Crystal & Symmetry & System & Method & Remark & ⁶⁹Ga isotropic hyperfine coupling [MHz] & Anisotropic part (A∥ − a$_{iso}$)/2 of the ⁶⁹Ga hyperfine interaction [MHz] \\
\hline
β-gallium sesquioxide & - & F substitutional on O adjacent to a Ga monovacancy, charge -1, spin 1/2, on the Ga site with 4 O at a mean 1.84 Å and the O site with 3 Ga at a mean 1.91 Å, about Cs symmetry, nucleus: Ga with 4 O at 1.83 to 1.87 Å, 3.23 Å from the atom with the most spin, mean of 2 alike & DD-PBE0 on HSE06 geometries & the isotropic part lacks core polarization & -2.93 & 0.42 \\
wurtzite gallium mononitride & P6$_{3}$mc & gallium–nitrogen divacancy, charge +1, spin 1/2, about C1 symmetry, nucleus: Ga with 4 N at 1.93 to 1.96 Å, 1.93 Å from the atom with the most spin & HSE & the isotropic part lacks core polarization & -98.8 & 0.89 \\
monoclinic indium gallium zinc oxide & P2/m & F interstitial defect adjacent to a F interstitial defect, Ga and Zn ordered in rows, charge -1, spin 1/2, about Cs symmetry, nucleus: Ga with 1 F at 1.89 Å and 5 O at 1.91 to 2.11 Å, 1.91 Å from the atom with the most spin, mean of 2 alike & DD-PBE0 on HSE06 geometries & this charge is never the stable one; the isotropic part lacks core polarization & -70.1 & -0.29 \\
cubic gallium monophosphide & - & native Ga interstitial, charge +2, spin 1/2, about Td symmetry, nucleus: Ga with 4 P at 2.33 to 2.47 Å and 1 Ga at 2.87 Å, 2.87 Å from the atom with the most spin, mean of 6 alike & r2SCAN on HSE06 geometries & the isotropic part lacks core polarization; in a test radical the isotropic part was over 25% off the all-electron value & 131 & 3.17 \\
ZB gallium monoarsenide & - & arsenic–gallium divacancy, charge +1, spin 1/2, about Cs symmetry, nucleus: Ga with 4 As at 2.44 to 2.50 Å, 5.91 Å from the atom with the most spin, mean of 2 alike & DD-PBE0 on HSE06 geometries & sensitive to the k-mesh; the isotropic part lacks core polarization & 42.8 & 7.02 \\
quartz (silicon(IV) oxide) & P3$_{2}$21 & Ga substitutional on Si, charge 0, spin 1/2, about C1 symmetry, nucleus: Ga with 4 O at 1.76 to 2.00 Å, part of the defect, 2.0 Å from the atom with the most spin & DD-PBE0 on HSE06 geometries & HSE06, which gave the structure, may spread the hole too far; the isotropic part lacks core polarization & -32.2 & -1.12 \\